Calculated properties

Crystal, Symmetry, Theory, Result
Ag2GeTe2S, Cmc21, "the study of doping limits (r2SCAN, against HSE06's band edges)", p-type Fermi-level pinning energy above the valence-band maximum -0.05 eV
Sr2SnO4, Pbam, "the study of doping limits (r2SCAN, against HSE06's band edges)", p-type Fermi-level pinning energy above the valence-band maximum 1.05 eV; E_C − E_F at the n-type doping limit 0.14 eV
Ag2CdSnTe4, I-4, "the study of doping limits (r2SCAN+rVV10, against HSE06's band edges)", p-type Fermi-level pinning energy above the valence-band maximum 0.10 eV; E_C − E_F at the n-type doping limit 0.21 eV
ZnBeO2, #33, "the study of doping limits (r2SCAN, against HSE06's band edges)", p-type Fermi-level pinning energy above the valence-band maximum 0.59 eV; E_C − E_F at the n-type doping limit 0.09 eV; lesser of the p-type doping limit above E_V and the n-type doping limit below E_C 0.09 eV
La2W3O12, #15, "the study of doping limits (r2SCAN, against HSE06's band edges)", p-type Fermi-level pinning energy above the valence-band maximum 2.30 eV
Na2CdSiO4, #7, "the study of doping limits (r2SCAN, against HSE06's band edges)", p-type Fermi-level pinning energy above the valence-band maximum 1.65 eV; E_C − E_F at the n-type doping limit 0.33 eV
Rh3InSnSe2, #166, "the study of doping limits (r2SCAN, against HSE06's band edges)", p-type Fermi-level pinning energy above the valence-band maximum -0.25 eV; E_C − E_F at the n-type doping limit 0.14 eV
cubic spinel ZnGa2O4, -, "the study of doping limits (r2SCAN, against HSE06's band edges)", p-type Fermi-level pinning energy above the valence-band maximum 2.05 eV; E_C − E_F at the n-type doping limit -0.41 eV
MgGa2SiN4, #31, "the study of doping limits (r2SCAN, against HSE06's band edges)", p-type Fermi-level pinning energy above the valence-band maximum 1.65 eV; E_C − E_F at the n-type doping limit 0.65 eV; larger of the n-type and p-type doping limits 1.65 eV
ordered Mg0.2Zn0.8Te, #82, "the study of doping limits (r2SCAN, against HSE06's band edges)", p-type Fermi-level pinning energy above the valence-band maximum -0.32 eV; E_C − E_F at the n-type doping limit 0.41 eV
In2AlN3, #36, "the study of doping limits (r2SCAN, against HSE06's band edges)", p-type Fermi-level pinning energy above the valence-band maximum 0.05 eV; E_C − E_F at the n-type doping limit -1.95 eV; lesser of the p-type doping limit above E_V and the n-type doping limit below E_C -1.95 eV
CdGa4As4S, #82, "the study of doping limits (r2SCAN, against HSE06's band edges)", p-type Fermi-level pinning energy above the valence-band maximum 0.56 eV; E_C − E_F at the n-type doping limit 0.47 eV
La2HfSe5, Pnma, "the study of doping limits (r2SCAN, against HSE06's band edges)", p-type Fermi-level pinning energy above the valence-band maximum -0.12 eV; E_C − E_F at the n-type doping limit -0.38 eV
Zn3Al2Te6, #5, "the study of doping limits (r2SCAN, against HSE06's band edges)", p-type Fermi-level pinning energy above the valence-band maximum 0.35 eV; E_C − E_F at the n-type doping limit 0.78 eV
Mg3Nb2O8, #166, "the study of doping limits (r2SCAN, against HSE06's band edges)", p-type Fermi-level pinning energy above the valence-band maximum 2.59 eV
ordered CdTe0.2S0.8, #82, "the study of doping limits (r2SCAN, against HSE06's band edges)", p-type Fermi-level pinning energy above the valence-band maximum 0.06 eV; E_C − E_F at the n-type doping limit -0.82 eV; larger of the n-type and p-type doping limits 0.06 eV